DFT results

- ordered GeS₀.₇₅Se₀.₂₅ (P4/mmm): MACE-MPA-0 (machine-learned potential) (remark: without LO-TO splitting) highest phonon wavenumber at q = 0 (without LO–TO splitting) 222 1/cm
- InAu₂Sb (Pmmm): OFR2 (remark: doubtful) DOS within ~0.2 eV of EF 0.384 states/eV per atom
- PInO3 (Cmc21): BLYP (remark: doubtful) hole eff. mass (directional harmonic avg.) 2.335 m₀
- SnGe₅P₆ (Cm), at 6 GPa: r²SCAN+D3(BJ) maximum first-shell bond length around tin 2.564 Å, ΔV/V0 -10.62 %